Computed values

At the ωB97M-V//ωB97X-D3(BJ) level, the product complex of the gas-phase protolysis Ni(CH2CHCH2)Cp + CH3OH → Ni(CH2CHCH2)(CH3O) + CpH (singlet) (remark: not checked against measurements) shows a H_rel (298 K, separated reactants as zero) of 59.3 kJ/mol.
At the r²SCAN-D4//ωB97X-D3(BJ) level, the product complex of the gas-phase abstraction NbH3Cp2 + OH → NbH2Cp2 + H2O (calculated as a doublet) (remark: not checked against measurements) shows a H_rel (298 K, separated reactants as zero) of -249.4 kJ/mol.